Calculations on InNbO4 (P2/c) with r2SCAN+rVV10 yield a net magnetization of 0.00 μB per atom.
Calculations on tetragonal GaCo₄Fe₅ (P4/mmm, No. 123) with r2SCAN yield a net magnetization of 0.00 μB per atom.
Calculations on Mn2Co4GaSb (P4/mmm) with r2SCAN yield a net magnetization of 1.27 μB per atom.
Calculations on orthorhombic Th₇C₃O₂ (Immm, No. 71) with r2SCAN yield a net magnetization of 0.00 μB per atom.
Calculations on L12 CrNi3 (Pm-3m) with r2SCAN yield a net magnetization of 0.55 μB per atom.
With r2SCAN+rVV10, we obtain for triclinic AlCdCl₄ (P1̄, No. 2) a net magnetization of 0.00 μB per atom.
Calculations on orthorhombic AgNa₂Sb (Cmcm, No. 63) with r2SCAN yield a net magnetization of 0.00 μB per atom.
With r2SCAN, we obtain for orthorhombic ordered GeSe₀.₅S₁.₅ (P222₁, No. 17) a net magnetization of 0.00 μB per atom.
Calculations on tetragonal NiCuNaF₆ (P4₂nm, No. 102) with r2SCAN+U yield a net magnetization of 0.00 μB per atom.
With r2SCAN+rVV10, we obtain for tetragonal PtCs₂H₂ (I4/mmm, No. 139) a net magnetization of 0.00 μB per atom.
With PBE, we obtain for tetragonal Ga₄Ir₂LiNa (P4/mmm, No. 123) a net magnetization of 0.00 μB per atom.
Calculations on tetragonal Os₂RuO₆ (P4₂/mnm, No. 136) with PBEsol yield a net magnetization of 0.00 μB per atom.
With r2SCAN, we obtain for ZrGe2 (Cmcm) a net magnetization of 0.00 μB per atom.
Experimentally, Ni3Mn (Cu3Au type, Pm-3m) has a saturation moment per atom of 1.1 μB (0 K, ordered state). Calculations on hexagonal Ni₃Mn (P6₃/mmc, No. 194) with r2SCAN yield a net magnetization of 1.42 μB per atom.
Calculations on tetragonal CoYB (P4/nmm, No. 129) with PBE yield a net magnetization of 0.00 μB per atom.
Calculations on La4O4Se3 (Amm2) with HSE06+D3 yield a net magnetization of 0.00 μB per atom.